[r2SCAN+rVV10] tetragonal ordered Mg0.25Cd0.75Te (space group I-42m), neutral cadmium-site vacancy (V_Cd) (site 2 of 2), 32-atom cell, from the pure elements (remark: doubtful: it includes the strain energy of another functional's geometry): E_f = 3.07 eV
[DFT (PBEsol)] SnWMoS6, neutral tin antisite on the sulfur site (Sn_S) (next to 2 Mo and 1 W) in a sheet, 27-atom cell, from the pure elements (remark: doubtful): E_f = 1.88 eV
[HSE06 hybrid DFT] Sr3Pd7Al2 (space group C2/m), neutral Al-on-Sr antisite (16-fold site), 36-atom cell, from the pure elements (remark: doubtful: it includes the strain energy of another functional's geometry): E_f = 1.04 eV
[PET-OMat-S (machine-learned potential)] ThOs2 (space group Fd-3m), neutral Os vacancy, 24-atom cell, Os-rich: E_f = 1.59 eV
[MACE-MPA-0 (machine-learned potential)] tetragonal YAlO2S (space group P4mm), neutral oxygen-site vacancy (V_O), 40-atom cell, from the pure elements: E_f = 5.97 eV
[MACE-MPA-0 (machine-learned potential)] triclinic SnGe7SeTe7 (space group P1), neutral germanium-site vacancy (V_Ge) (site 6 of 7), 32-atom cell, from the pure elements: E_f = 0.14 eV
[HSE06 hybrid DFT] monoclinic NbSnPt2S8 (space group C2/m), neutral platinum antisite on the sulfur site (Pt_S) (site 2 of 4), 24-atom cell, from the pure elements (remark: doubtful: it includes the strain energy of another functional's geometry): E_f = 0.96 eV
[HSE06 hybrid DFT] rhombohedral Ga4Al2BP7 (space group R3m), neutral boron antisite on the phosphorus site (B_P) (site 1 of 7), 56-atom cell, from the pure elements (remark: doubtful): E_f = 3.27 eV
[DFT (PBEsol)] tetragonal Ba2CuGa3Al4 (space group P-4m2), neutral gallium-site vacancy (V_Ga) (5-fold site), 30-atom cell, from the pure elements: E_f = 1.76 eV
[r2SCAN meta-GGA] tetragonal Pt9Cu2Ga (space group P4/mmm), neutral platinum-site vacancy (V_Pt) (site 1 of 4), 48-atom cell, from the pure elements: E_f = 0.62 eV
[DFT (PBEsol)] YGa6AlN8 (space group P-42m), neutral Al-on-Ga antisite (site 2 of 3), 32-atom cell, from the pure elements: E_f = -1.67 eV
[HSE06 hybrid DFT] rhombohedral Sc2InGaN4 (space group R3m), neutral gallium-site vacancy (V_Ga), 32-atom cell, from the pure elements (remark: doubtful: it includes the strain energy of another functional's geometry): E_f = 6.44 eV
[optB88-vdW] rhombohedral Ca4MgSe5 (space group R-3m), neutral selenium-site vacancy (V_Se) (site 3 of 3), 40-atom cell, from the pure elements (remark: doubtful: it includes the strain energy of another functional's geometry): E_f = 4.58 eV
[r2SCAN-L] trigonal NiCu3Al6 (space group P3m1), neutral copper-site vacancy (V_Cu) (site 3 of 3), 30-atom cell, from the pure elements (remark: doubtful: it includes the strain energy of another functional's geometry): E_f = 0.70 eV
[r2SCAN+D3(BJ)] orthorhombic trivanadium heptoxide (V3O7) (space group Pmmn), neutral oxygen-site vacancy (v_O) (site 1 of 3), 40-atom cell, O-rich: E_f = 2.56 eV
[r2SCAN+D3(BJ)] monoclinic Sn3Ge2SiN8 (space group Cm), neutral germanium antisite on the tin site (Ge_Sn) (4-fold site), 28-atom cell, from the pure elements: E_f = -0.19 eV